{"formula": "Rb2PO3F (rubidium monofluorophosphate)", "sg": "Pnma, #62", "case": "conduction-band electrons", "xc": "HSE06 with spin–orbit coupling", "maximum power factor per unit relaxation time (PF/τ) at 300 K [×10¹⁰ W/(m K² s)]": 2.9, "maximum power factor per unit relaxation time (PF/τ) at 600 K [×10¹⁰ W/(m K² s)]": 8.1, "maximum power factor per unit relaxation time (PF/τ) at 900 K [×10¹⁰ W/(m K² s)]": 15}